## yttrium(III) chloride (YCl₃) (P6₃/m), -2.4% strain along [0001], no Poisson relaxation
r²SCAN results
energy relative to the unstrained cell: 4.492 meV/atom
uniaxial stress, positive in tension: -2.296 GPa

## ScGaAl₂N₄ (P4̄2m), (001) plane strained biaxially by -1.6%
GGA-PBE results
energy relative to the unstrained cell: 4.156 meV/atom
mean in-plane stress, positive in tension: -3.434 GPa

## ordered NbAs₀.₂₅P₀.₇₅ (Pmm2), (001) plane strained biaxially by +1%
PET-OMat-S (machine-learned potential) results
energy relative to the unstrained cell: 3.691 meV/atom
mean in-plane stress, positive in tension: 3.359 GPa

## ordered GaP₀.₅As₀.₅ (Cm), under uniaxial strain of -1.5% in the [100] direction
CHGNet 0.3.0+D3(BJ) (machine-learned potential) results
energy relative to the unstrained cell: 0.615 meV/atom
uniaxial stress, positive in tension: -0.669 GPa